* rhombohedral AuCaBa3 (R-3m): r2SCAN mean density of states in a window of roughly ±0.4 eV centred on E_F 1.299 states/eV per atom
* CaYNi4Si4 (Cmmm), Pd substituting for Ni, 1 in 12: r2SCAN lattice constant a 5.618 Å, b-axis length 5.632 Å, lattice parameter c 9.580 Å, average distance from the impurity site to the 4 nearest atoms 2.398 Å, relative change in volume per atom 1.241 %
* (11-20)-oriented rhombohedral ordered Ga0.8Al0.2P0.2Sb0.8 surface (R3m), 8.5 Å thick layer: LDA (remark: doubtful: it includes the strain energy of another functional's geometry) surface formation energy 0.6 J/m2
* monoclinic B8P2As2BiSb3 (Pm): PBEsol+D3 (remark: doubtful: it includes the strain energy of another functional's geometry) excess enthalpy over a mechanical mixture of R3m B4PAsSb2 and R3m B4PAsBi2 1.276 meV/atom
* cubic potassium hexafluoronickelate(IV) (K2NiF6) (Fm-3m), (110)-oriented surface, 11.4 Å thick layer: HISS calculated VBM–CBM gap 5.3 eV
* (101)-oriented tetragonal Ru5ZrSc4 surface (P4/mmm), 12.5 Å thick layer: HSEsol work function Φ 3.5 eV
* trigonal Hg2Cd4Se3Te3 (P3m1), Sb_{Hg} (next to 1 Se and 3 Te), substitution level 1/6: PBEsol (remark: doubtful) substitution energy 1.6 eV
* (110)-oriented tetragonal ZnNi5Sc4 surface (P4/mmm), 6.6 Å thick layer: r2SCAN surface formation energy 1.4 J/m2
* In6Ga2Bi (C2/m), (110) surface, 8.5 Å film: HSE06 work function Φ 3.7 eV
* cubic Ir7Zr (Fm-3m), neutral V_{Ir} (next to 10 Ir and 2 Zr), 32-site supercell: r2SCAN average outward displacement of the defect's nearest neighbors -0.017 Å, largest atomic shift in the host crystal 0.134 Å
* (010)-oriented orthorhombic Mo2WTa2 surface (Fmm2), 4.6 Å thick layer: MS0 work function Φ 4.6 eV
* (100)-oriented tetragonal CuAgCo2 surface (I4/mmm), 8.9 Å thick layer: vdW-DF maximum local spin moment 1.864 μ_B
* AgBO2 (I-42d), (110) surface, 11.5 Å film: r2SCAN average nearest-neighbor distance 1.677 Å, slab thickness d between the centres of the outermost atoms 10.79 Å, shortest interatomic distance 1.341 Å
* triclinic ordered Ge0.1875Si0.8125 (P1), neutral V_{Si} (site 2 of 7), 32-site supercell, μ_Si at the Si-rich limit: PET-OMat-S (machine-learned potential) energy of formation 3.2 eV
* tetragonal VTaCu6Te8 (P-4m2): M08-SO calculated largest energy gap near the Fermi level 3.199 eV, calculated HOMO-LUMO gap 3.199 eV
* W8Ta2Ti, (001)-oriented film, thickness: approx. 14 Å, indexing: ordered cell: WC work function Φ 3.4 eV